Measurements on the (001) surface of Mo (Im-3m) find a work function of 4.53 eV (bcc, single crystal, (001) face). Within r2SCAN+rVV10, the (001) surface of Mo in Im-3m (6.3 Å film) is found to have a WF of 3.91 eV.
Measurements on Si (Fd-3m) find a work function of 4.8 eV (single crystal, (001) face, clean 2x1 reconstructed surface, doping below 1e18 cm-3, photoemission yield spectroscopy). Within DFT-LDA, a (001)-oriented surface of beta-tin Si in #141 (t$_{film}$ = 5.3 Å) is found to have a WF of 4.17 eV.
Within r2SCAN+rVV10, a (11$\bar{2}$0)-oriented surface of TaWC in #156 (t$_{film}$ = 7.7 Å) is found to have a WF of 4.02 eV.
A (100)-oriented surface of ordered CdSe$_{0.5}$Te$_{0.5}$ in #129 (t$_{film}$ = 6.3 Å) was studied in WC, where its WF equals 4.93 eV.
A (001)-oriented surface of Hf$_2$Au in #139 (t$_{film}$ = 11.6 Å) was studied in GGA-PBEsol, where its WF equals 4.13 eV.
A (110)-oriented surface of TiCoCuAl in #99 (t$_{film}$ = 4.0 Å) was studied in GGA-PBEsol, where its WF equals 4.34 eV.
Within GGA-PBEsol, a (110)-oriented surface of Fe$_4$Co in #87 (t$_{film}$ = 4.4 Å) is found to have a WF of 4.16 eV.
A (001) film of Pt2GeSi (about 7 Å thick (on the ordered crystal's own axes), with Sn for the outermost Ge) was studied in GGA-PBEsol, where its WF equals 4.71 eV.